[ωB97M-V//ωB97X-D3(BJ)] gaseous ZnCl2(AsH3), name: (arsine)dichlorozinc: Cl 3p character of the vertically ionized orbital = 60 %, As 4p character of the vertically ionized orbital = 24 %, As 4s character of the vertically ionized orbital = 6 %, H 1s character of the vertically ionized orbital = 4 %, Zn 3d character of the vertically ionized orbital = 4 %, r_rms of the orbital vacated on vertical ionisation = 2.5 angstrom
[ωB97M-V//ωB97X-D3(BJ)] gaseous NiCl2(PH3), name: dichloro(phosphine)nickel (remark: spin-contaminated): Cl 3p character of the vertically ionized orbital = 45 %, P 3p character of the vertically ionized orbital = 24 %, Ni 3d character of the vertically ionized orbital = 19 %, P 3s character of the vertically ionized orbital = 7 %, r_rms of the orbital vacated on vertical ionisation = 2.1 angstrom
[ωB97M-V//ωB97X-D3(BJ)] gaseous BCl2(OSiH3), name: dichloro(siloxy)borane: Cl 3p character of the vertically ionized orbital = 96 %, r_rms of the orbital vacated on vertical ionisation = 1.9 angstrom
[ωB97M-V//ωB97X-D3(BJ)] gaseous NiCl2(OMe2), name: dichloro(dimethyl ether)nickel: Cl 3p character of the vertically ionized orbital = 75 %, Ni 3d character of the vertically ionized orbital = 24 %, r_rms of the orbital vacated on vertical ionisation = 2.1 angstrom
[ωB97M-V//ωB97X-D3(BJ)] gaseous SnFCl2, name: dichlorofluorotin: Cl 3p character of the vertically ionized orbital = 34 %, Sn 5s character of the vertically ionized orbital = 32 %, Sn 5p character of the vertically ionized orbital = 23 %, F 2p character of the vertically ionized orbital = 8 %, portion of the vertically ionised orbital falling outside the shells occupied in the free atoms = 4 %, r_rms of the orbital vacated on vertical ionisation = 2.0 angstrom
[ωB97M-V//ωB97X-D3(BJ)] gaseous GeFCl3, name: trichlorofluorogermane: Cl 3p character of the vertically ionized orbital = 100 %, r_rms of the orbital vacated on vertical ionisation = 2.3 angstrom
[ωB97M-V//ωB97X-D3(BJ)] gaseous Ga(GeH3)Cl2, name: dichloro(germyl)gallium: Cl 3p character of the vertically ionized orbital = 44 %, Ge 4p character of the vertically ionized orbital = 32 %, H 1s character of the vertically ionized orbital = 8 %, Ga 4s character of the vertically ionized orbital = 5 %, Ga 4p character of the vertically ionized orbital = 4 %, portion of the vertically ionised orbital falling outside the shells occupied in the free atoms = 5 %
[ωB97M-V//ωB97X-D3(BJ)] gaseous WCl5(NCO), name: pentachloro(isocyanato)tungsten: Cl 3p character of the vertically ionized orbital = 100 %, r_rms of the orbital vacated on vertical ionisation = 2.3 angstrom